Compound & Symmetry & System & Method & Remark & Result \\
\hline
SiH₃I(ads) on TiSi(210) (Si-term., b < c < a) & - & - & rev-vdW-DF2 & - & change in zero-point energy upon adsorption 0 eV; net charge of the adsorbed species by Bader analysis -0.68 e; ΔΦ_ads at an area of 0.97 nm² per adsorbate 0.16 eV; wavenumber of the stiffest harmonic adsorbate mode 2147 cm⁻¹ \\
gas-phase dissociative electron attachment e⁻ + TiCpF2 → TiCpF + F⁻ & - & - & PBE0-D3(BJ)//ωB97X-D3(BJ) & not checked against measurements & reaction threshold energy from thermochemistry at 0 K 2.79 eV \\
amorphous silicon oxycarbide with 9% C and no H (modelled as Si42C10O64) & - & one N2 molecule & PBE0-D3(BJ) on r2SCAN+rVV10 geometries & not checked against measurements; the glass is a bond-switching model; for the intact gas, which may also react with the glass; in some cells the top is approximate, as no saddle converged & 5-cell median of the bottleneck energy on the easiest permeation path through the glass, relative to the permeant in vacuum 0.62 eV; median migration energy Em of 5 model cells (deepest site to the peak of the lowest-barrier path across the glass) 0.94 eV \\
non-crystalline Al₂O₃ with 7.2 surface OH groups per square nanometer & - & inhibitor layer of octylphosphonic acid (bound by OctPO3H2 → OctPO3H2*), 1.11 nm² cell, 0.9 molecules per nm² & transition-state theory on optB88-vdW//r2SCAN+rVV10 & r2SCAN+rVV10 missed its lab check on layers' densities and losses; one patch of a glass that a learned potential made; some protons have moved; the slab has a lower form & common logarithm of k_des in s⁻¹ for the molecularly adsorbed species leaving intact at 150 °C -10.2; common logarithm of k_des in s⁻¹ for the molecularly adsorbed species leaving intact at 250 °C -3.9; common logarithm of k_des in s⁻¹ for the molecularly adsorbed species leaving intact at 350 °C 0.4; common logarithm of k_des in s⁻¹ for the molecularly adsorbed species leaving intact at 450 °C 3.4 \\
Zn-doped rocksalt AlN with 6.25% cation substitution and charge-compensating vacancies on 2.08% of the nitrogen sites & - & stress-free, one quasi-random Al45Zn3N47 cell & r²SCAN & the same calculation in r2SCAN+rVV10 missed its lab check & total energy difference with respect to the wurtzite phase 327.6 meV per formula unit \\
surface obtained by adsorbing 5.2 HF per nm² on the bare (101) face of anatase TiO₂ & - & 1.16 nm² cell & r2SCAN+rVV10 & from a provisional projection & ⟨ICOHP⟩ of intact Ti–O back bonds, before modification, surface Ti sites taking up 1 added F -4.78 eV; bond-averaged ICOHP for intact back bonds from surface Ti with 1 added F to neighboring O, after modification -3.94 eV \\
amorphous InGaZnO4 (cooled at 3 K/ps) & - & O atom (bonded to 1 In and 3 Zn; 3.56 Å from the defect) at interstitial H (charge -1; as a hydroxyl; nearest metals Ga at 2.4 Å, Zn at 2.5 Å, Ga at 2.5 Å, Zn at 2.7 Å and Zn at 2.8 Å) & r²SCAN & such values missed their lab check; a learned potential made the glass; it may ionize in a larger cell; metals trap two of the electrons, and in HSE06 such forms are almost never as stable as charge +1; includes a lasting rearrangement of the glass & ¹⁷O quadrupole coupling constant (C_Q) 2.63 MHz; asymmetry parameter η of the electric field gradient tensor 0.62 \\
amorphous indium gallium zinc oxide with an atomic ratio of In:Ga:Zn = 1:1:2 & - & O atom (bonded to 3 In; to 3 In and 1 Zn without the defect; 2.02 Å from the defect) at an O vacancy (charge +2; the missing O was bonded to 2 In and 2 Zn; nearest metals In at 2.0 Å, Zn at 2.4 Å, In at 2.5 Å, Zn at 3.2 Å and Zn at 3.3 Å) & r²SCAN & not checked against measurements; a learned potential made the glass; includes a lasting rearrangement of the glass; without the cell's charged background, about 0.2 eV higher per unit of positive charge; with the core hole its sign may differ & initial-state ΔBE(O 1s) vs. the O mean in the defect-free film 0.30 eV; initial-state ΔBE(O 1s) vs. the same atom without the defect 0.06 eV \\
CH₃CH₂OH(a) + N(CH₃)₂(a) → HN(CH₃)₂(a) + CH₃CH₂O(a) on a Mo(110) surface & - & - & optB88-vdW//rev-vdW-DF2 & not checked against measurements & ΔE of reaction with adsorbates at infinite separation -0.91 eV \\
interstitial N₂ in amorphous In-Ga-O (In:Ga = 3:1) & - & charge 0, as an N2 molecule, with N bonded to no metal, and N bonded to no metal & r²SCAN & a learned potential made the glass & bond length d(N-N) 1.097 angstrom; highest defect-mode frequency in the harmonic, fixed-host approximation 2344 cm⁻¹; mean Bader atomic charge QB of the specified N atoms -0.06 e \\
near-interface Si vacancy in a pseudomorphic Si₀.₅Ge₀.₅/Si(001) heterostructure & - & 2.1 Å into the Si0.5Ge0.5 from interface 1, at a site bonded to 2 Ge + 2 Si & r²SCAN & one site in one model; a nearby site is lower; a lower state of another sort isn't counted; the same calculation in HSE06 missed its lab check & thermodynamic charge-state transition energy (0/-1) from the valence band top of Si₀.₅Ge₀.₅ 0.11 eV \\
an O vacancy near the interface of Al2O3 on Al0.25Ga0.75N(0001) & - & 1.1 Å into the amorphous Al2O3 from interface 2, the N face, (000-1), of Al0.25Ga0.75N against Al2O3 & HISS & one site in one model; one charge is only metastable; the glass itself may hold the carrier; the defect moves or rebonds away from this site; the same calculation in HSE06 missed its lab check & thermodynamic charge-state transition energy (-1/-2) from the valence band top of Al₀.₂₅Ga₀.₇₅N 4.86 eV \\
4H-SiC & P6₃mc, #186 & substitutional rhodium on the carbon site (Rh(C)), 4H polytype, quasi-cubic (k) C site, charge +1, no free-carrier scattering, 1e20 defects/cm³ & PBEsol (partly with r2SCAN force constants) + T-matrix and Boltzmann transport & the same calculation in r2SCAN missed its lab check on dopants that give free carriers; from a small supercell, whose images affect the defect strongly & average inverse relaxation time for phonon-defect scattering at 2 THz (mass term only) 1.1 ns⁻¹; average inverse relaxation time for phonon-defect scattering at 3 THz (mass term only) 8.6 ns⁻¹; average inverse relaxation time for phonon-defect scattering at 4 THz (mass term only) 59 ns⁻¹; average inverse relaxation time for phonon-defect scattering at 6 THz (mass term only) 290 ns⁻¹; average inverse relaxation time for phonon-defect scattering at 8 THz (mass term only) 74 ns⁻¹; average inverse relaxation time for phonon-defect scattering at 12 THz (mass term only) 76 ns⁻¹ \\
one Rh atom on free-standing monolayer 1H-MoTe2 with one Te vacancy in the upper face & - & where it lands from above, in a periodic sheet of 62 atoms & r2SCAN+rVV10 & - & ε_HOMO relative to E_vac on the atom's side -4.88 eV; bottom empty electronic level, measured from the vacuum level on the side where the atom sits -4.38 eV \\
gaseous VH & - & name: vanadium monohydride & ωB97M-V without VV10//ωB97X-D3(BJ) & - & electric dipole moment 2.79 D \\
gas-phase dissociative electron attachment e⁻ + Hnacnac → CH3NHCCHC(CH3)NCH3 + CH3⁻ & - & parent molecule: N,N'-dimethyl-2,4-pentanediimine (enamine) & PBE0-D3(BJ)//ωB97X-D3(BJ) & not checked against measurements & reaction threshold energy from thermochemistry at 0 K 4.30 eV \\